Calculated properties

Compound; System; Functional; Remark; Stiffness tensor element c44 [GPa]; Stiffness tensor element c55 [GPa]; Stiffness tensor element c66 [GPa]
Lu/Ta co-substituted Pca2₁ HfO2 (Lu on 12.5% of cation sites, Ta on 12.5% of cation sites); stress-free, one quasi-random Hf24Lu4Ta4O64 cell, single domain, axis 1 the long one and 3 along the polarization as counted from fluorite; DFT-PBEsol; not checked against measurements; 87; 87; 128
orthorhombic Pca2₁ Hf0.5Zr0.5O2; (101) film at -2% biaxial strain, one quasi-random Hf16Zr16O64 cell, single domain, axis 1 the long one and 3 along the polarization as counted from fluorite; DFT-PBEsol; not checked against measurements; 92; 97; 139
Hf0.5Zr0.5O2 (polar orthorhombic, Pca2_1) with La on 6.25% of cation sites and O-site vacancies of which 1.56% of O sites are compensating and 1.56% uncompensated; stress-free, one quasi-random Hf15Zr15La2O62 cell, single domain, axis 1 the long one and 3 along the polarization as counted from fluorite; DFT-PBEsol; "not checked against measurements; the gap is narrow, which makes responses unsure"; 81; 76; 107
polar orthorhombic (Pca21) Hf0.5Zr0.5O2 with Gd on 12.5% of the cation sites and compensating vacancies on 3.12% of the O sites; stress-free, one quasi-random Hf14Zr14Gd4O62 cell, single domain, axis 1 the long one and 3 along the polarization as counted from fluorite; DFT (LDA); not checked against measurements; 70; 67; 97
Pca2₁ HfO2 with 12.5% Al on cation sites and 6.25% F on anion sites; stress-free, one quasi-random Hf28Al4O60F4 cell, single domain, axis 1 the long one and 3 along the polarization as counted from fluorite; DFT-r2SCAN; "not checked against measurements; a more distorted form of the stress-free polar phase is lower"; 82; 47; 97
polar orthorhombic (Pca21) ZrO2 with La on 3.12% of the cation sites, Ga on 3.12% of the cation sites and compensating vacancies on 1.56% of the O sites; stress-free, one quasi-random Zr30LaGaO63 cell, single domain, axis 1 the long one and 3 along the polarization as counted from fluorite; r2SCAN+rVV10; not checked against measurements; 84; 83; 113
polar orthorhombic HfO2 (space group 29) with cation-site Be at 3.12% and compensating O vacancies on 1.56% of the O sublattice; stress-free, one quasi-random Hf31BeO63 cell, single domain, axis 1 the long one and 3 along the polarization as counted from fluorite; DFT-HSE06; not checked against measurements; 93; 78; 123
polar orthorhombic Hf0.5Zr0.5O2 (space group 29) with cation-site Y at 6.25% and compensating O vacancies on 1.56% of the O sublattice; (111) film at -1% biaxial strain, one quasi-random Hf15Zr15Y2O63 cell, single domain, axis 1 the long one and 3 along the polarization as counted from fluorite; DFT-PBEsol; not checked against measurements; 82; 81; 116